DFT results

r²SCAN+rVV10 gives CH₃F over Ir(111) partly covered by a (2×2) O adlayer of one-quarter monolayer in fcc threefold hollows (non-dissociative adsorption, θ = 0.98 nm⁻²) a shortest bond from adsorbate F to surface Ir of 2.43 Å, a largest change in C-F bond length on adsorption of 0.034 Å and a largest change in C-H bond length on adsorption of -0.003 Å.